Simulation summary

Formula  Case  Functional  Remark  Result
a-HfO2 slab with 6.7 surface OH per nm²  reaction O-H* + HfCp(NMe2)3 → O-Hf(C5H5)(NMe2)2* + HNMe2 (HfCp(NMe2)3 = (cyclopentadienyl)tris(dimethylamido)hafnium) at a full inhibitor layer of acetylacetone (enol) (bound by Hacac + OH* → C5H7O2* + H2O; 3.3 per nm²), less one molecule per cell,, 1.19 nm² cell  r2SCAN+rVV10  a surface atom is drawn up, over an unknown barrier; an unconfirmed saddle; one patch of a glass that a learned potential made  Bader charge of the reacting O atom at the transition state -1.33 e; Bader charge of the reacting H atom at the transition state 0.57 e; Bader charge of the reacting Hf atom at the transition state 2.41 e; Bader charge of the reacting N atom at the transition state -1.23 e
amorphous SiO2 with 4.1 OH per nm²  reaction O-[C4H12NSi]* + TiCl4 → O-TiCl3* + [C4H12NSi]Cl at a full inhibitor layer of bis(dimethylamino)dimethylsilane (bound by SiMe2(NMe2)2 + H* → SiC4H12N* + C2H7N; 2.1 per nm²), less one molecule per cell,, 1.45 nm² cell  r2SCAN+rVV10  one patch of a glass that a learned potential made; the reference layer relaxed to a lower form; the slab has a lower form  Bader charge of the reacting O atom at the transition state -1.54 e; Bader charge of the reacting Si atom at the transition state 2.91 e; Bader charge of the reacting Ti atom at the transition state 2.12 e; Bader charge of the reacting Cl atom at the transition state -0.64 e
amorphous Al2O3 with 7.2 OH per nm²  reaction O-H* + Mo(NtBu)2(NMe2)2 → O-Mo(NtBu)2(NMe2)* + HNMe2 (Mo(NtBu)2(NMe2)2 = bis(tert-butylimido)bis(dimethylamido)molybdenum) at a full inhibitor layer of (dimethylamino)trimethylsilane (bound by SiMe3(NMe2) + H* → SiC3H9* + C2H7N; 2.7 per nm²), 1.11 nm² cell  r2SCAN+rVV10  one patch of a glass that a learned potential made; the slab has a lower form  Bader charge of the reacting O atom at the transition state -1.48 e; Bader charge of the reacting H atom at the transition state 0.57 e; Bader charge of the reacting Mo atom at the transition state 2.29 e; Bader charge of the reacting N atom at the transition state -1.21 e
Mo(110) (clean surface)  reaction [C2H5O]* + Mo(NtBu)2(NMe2)2 → NMe2* + [C2H5O]Mo(NtBu)2(NMe2) (Mo(NtBu)2(NMe2)2 = bis(tert-butylimido)bis(dimethylamido)molybdenum) at a full inhibitor layer of ethanol (bound by EtOH → C2H5O* + ½ H2; 5.9 per nm²), less one molecule per cell,, 1.54 nm² cell  r2SCAN+rVV10  an unconfirmed saddle; the reference layer relaxed to a lower form  Bader charge of the reacting O atom at the transition state -1.17 e; Bader charge of the reacting N atom at the transition state -1.11 e
a-Ta2O5 slab with 4.7 surface OH per nm²  reaction Ru(tmm)(CO)3 → Ru(tmm)(CO)2* + CO (Ru(tmm)(CO)3 = tricarbonyl(trimethylenemethane)ruthenium) at a full inhibitor layer of trimethoxy(propyl)silane (bound by Si(nPr)(OMe)3 + H* → SiC5H13O2* + CH4O; 1.6 per nm²), 1.27 nm² cell  r2SCAN+rVV10  an unconfirmed saddle; one patch of a glass that a learned potential made; the slab has a lower form  Bader charge of the reacting O atom at the transition state -1.24 e; Bader charge of the reacting Ru atom at the transition state 0.89 e; Bader charge of the reacting C atom at the transition state 1.09 e
Cu2O(100) with a bridging OH density of 5.6 nm⁻², as a model of the native oxide on Cu  reaction O-H* + Hf(NMe2)4 → O-Hf(NMe2)3* + HNMe2 (Hf(NMe2)4 = tetrakis(dimethylamido)hafnium) at a full inhibitor layer of ethanol (bound by EtOH + OH* → C2H5O* + H2O; 5.6 per nm²), less one molecule per cell,, 1.43 nm² cell  r2SCAN+rVV10  -  Bader charge of the reacting O atom at the transition state -1.19 e; Bader charge of the reacting H atom at the transition state 0.51 e; Bader charge of the reacting Hf atom at the transition state 2.40 e; Bader charge of the reacting N atom at the transition state -1.26 e
TiN(100) (clean surface)  reaction [C4H9O3P]H* + MoCl5 → [C4H9O3P]MoCl4* + HCl at a full inhibitor layer of butylphosphonic acid (bound by BuPO3H2 → PC4H10O3* + ½ H2; 5.6 per nm²), less one molecule per cell,, 1.78 nm² cell  r2SCAN+rVV10  an unconfirmed saddle  Bader charge of the reacting O atom at the transition state -1.47 e; Bader charge of the reacting H atom at the transition state 0.41 e; Bader charge of the reacting Mo atom at the transition state 1.86 e; Bader charge of the reacting Cl atom at the transition state -0.40 e
non-crystalline RuO2 skin on Ru(0001) carrying 3.8 OH groups per nm² (native oxide of ruthenium, modelled)  reaction O-H* + HfCl4 → O-HfCl3* + HCl at a full inhibitor layer of acetylacetone (enol) (bound by Hacac + OH* → C5H7O2* + H2O; 2.5 per nm²), less one molecule per cell,, 1.57 nm² cell  r2SCAN+rVV10  an unconfirmed saddle; one patch of a glass that a learned potential made  Bader charge of the reacting O atom at the transition state -1.12 e; Bader charge of the reacting H atom at the transition state 0.36 e; Bader charge of the reacting Hf atom at the transition state 2.56 e; Bader charge of the reacting Cl atom at the transition state -0.27 e